{"formula": "MgAg2SiTe2S2", "sg": "C2", "xc": "DFT-r2SCAN", "volume [Å³ per atom]": 26}